{"compound": "amorphous indium gallium oxide with an atomic In:Ga ratio of 1:5", "system": "Ga atom (bonded to 6 O; 3.51 Å from the defect) at interstitial H (charge -1; as a hydroxyl; nearest metals Ga at 2.5 Å, Ga at 2.5 Å, Ga at 2.6 Å, Ga at 2.6 Å and Ga at 3.0 Å)", "method": "LAK on r²SCAN geometries", "remark": "such values missed their lab check; a learned potential made the glass; metals trap two of the electrons, and in HSE06 such forms are almost never as stable as charge +1", "nuclear quadrupole coupling constant C_Q of ⁷¹Ga [MHz]": -28.7}